DFT results

Ni7Cu3 (C2/m, monoclinic), (110) facet, d_slab = 10.1 Å
functional: r2SCAN meta-GGA
mean nearest-neighbour distance: 2.408 Å
film thickness (nucleus to nucleus): 9.164 Å
shortest interatomic distance d_min: 2.345 Å

L12 AgCu3 (Pm-3m, cubic), (111) facet, d_slab = 4.3 Å
functional: r2SCAN meta-GGA
mean nearest-neighbour distance: 2.532 Å
film thickness (nucleus to nucleus): 2.590 Å
shortest interatomic distance d_min: 2.491 Å

Ca3Ag2Zn (P4/mmm, tetragonal), (110) facet, d_slab = 10.2 Å
functional: r2SCAN meta-GGA
mean nearest-neighbour distance: 3.041 Å
film thickness (nucleus to nucleus): 8.022 Å
shortest interatomic distance d_min: 3.017 Å

TiMoN (I41md, tetragonal), (110) facet, d_slab = 4.4 Å
functional: r2SCAN meta-GGA
mean nearest-neighbour distance: 1.960 Å
film thickness (nucleus to nucleus): 2.972 Å
shortest interatomic distance d_min: 1.879 Å

Ti2CrRh (P4/mmm, tetragonal), (110) facet, d_slab = 6.4 Å
functional: r2SCAN meta-GGA
mean nearest-neighbour distance: 2.601 Å
film thickness (nucleus to nucleus): 4.401 Å
shortest interatomic distance d_min: 2.550 Å

Bi5SbS4Te5 (Cm, monoclinic), two-dimensional crystal, layer count 2
functional: r2SCAN+D3(BJ)
mean nearest-neighbour distance: 2.857 Å
vertical distance between the top and bottom atoms: 17.88 Å
mean layer spacing: 10.12 Å

Ti5MnPt6 (Immm), (001) surface, 11.8 Å film
functional: r2SCAN meta-GGA
remark: doubtful
mean nearest-neighbour distance: 2.719 Å
film thickness (nucleus to nucleus): 10.28 Å
shortest interatomic distance d_min: 2.646 Å

CdHgSSe (P3m1), (11-20) surface, 8.5 Å film
functional: DFT (PBEsol)
mean nearest-neighbour distance: 2.510 Å
film thickness (nucleus to nucleus): 7.037 Å
shortest interatomic distance d_min: 2.443 Å